[r²SCAN+rVV10] hydroxylated m-ZrO2(-111) surface (4.5 bridging OH/nm²), reaction C5H7O2* + H2O → Hacac + OH* at a full inhibitor layer of acetylacetone (enol) (bound by Hacac + OH* → C5H7O2* + H2O; 3.0 per nm²), 1.33 nm² cell (remark: this method missed its lab check on layers' densities and losses): activation barrier from the adsorbed state = 1.53 eV, saddle-point energy relative to the isolated reactants = 0.65 eV, overall reaction energy, separated reactants to separated products = 0.95 eV
[r²SCAN] beryllium (Be) (P6_3/mmc), decohesion between adjacent (11-20) planes, with a stepped cut in a cell of 3.57 × 7.84 Å (remark: not checked against measurements): relaxed cleavage energy (sum over both faces, most stable structure found in r2SCAN) = 4.37 J/m^2